formula; system; method; angle subtended at C by Br and H [degrees]; chlorine–carbon–chlorine angle [degrees]; smallest Cl–C–H bond angle [degrees]; largest Cl–C–H bond angle [degrees]
gaseous CHCl2Br⁺; doublet, cation of: bromodichloromethane; ωB97X-D3(BJ); 108; 116; 111; 114